Sr5Mo2N7 (space group P-1), (001) slab, terminated by Mo over N; r2SCAN; surface relaxation Δz of the outer Mo atoms (relative to the slab center, outward positive) -0.12 Å
BaAg2PdF6 (space group C2/m), interstitial F; r2SCAN with HSE06 band edges (remark: further charges may be stable); unpaired electron number in the q = 0 state 1; unpaired electron number in the q = -1 state 0.00